Simulation summary

substitutional Zn at the Ta site 1.2 Å below the Si-terminated TaSi2(10-12) surface by rev-vdW-DF2 (remark: this method missed its lab check on pure metals) → substitutional energy of Zn at the Ta site (μ_Zn and μ_Ta from the pure solids) 1.65 eV, energy of segregation from the corresponding site 4.2 Å deep to this site (negative if favorable) -1.99 eV